Simulation summary

Compound & Space group & System & Functional & C$_{33}$ [GPa] & C$_{44}$ [GPa] & VRH Poisson's ratio & Polycrystalline longitudinal elastic wave velocity v$_{l}$ [km/s] & S-wave velocity of the polycrystalline material [km/s] & θ$_{D}$ from elastic constants [K] \\
\hline
tetragonal Sc$_{2}$GaN$_{3}$ & I4/mmm & lattice parameters set to Sc$_{2}$InN$_{3}$ values & PBEsol & 196.3 & 140.6 & 0.189 & 7.681 & 4.755 & 687.9 \\